DFT results

MACE-MPA-0 (machine-learned potential) run on Ba2SrCaTi4O12 (#139) (remark: doubtful: the cell and its end members may not have kept one structure) finished: E_mix (ref. BaSrTi2O6 and BaCaTi2O6, both P4/mmm) = -0.076 meV atom⁻¹